Simulation summary

At the transition-state theory on ωB97M-V//r2SCAN+rVV10 level, the reaction O-H* + Hf(MeCp)2Me(OMe) → O-Hf(MeCp)2Me* + MeOH (Hf(MeCp)2Me(OMe) = methoxo(methyl)bis(methylcyclopentadienyl)hafnium) at a full inhibitor layer of trimethoxy(propyl)silane (bound by Si(nPr)(OMe)3 + H* → SiC5H13O2* + CH4O; 2.8 per nm²) on amorphous SiO$_{2}$ with 4.1×10¹⁴ OH/cm² (lateral cell area 1.45 nm², under 10 Pa of gas) (remark: not checked against measurements; from a constrained structure, not a true saddle; one patch of a glass that a learned potential made; the slab has a lower form; with estimated vibrations) shows a decadic logarithm of the rate coefficient in s⁻¹ for reaction out of the adsorbed state at 250 °C of -27.8.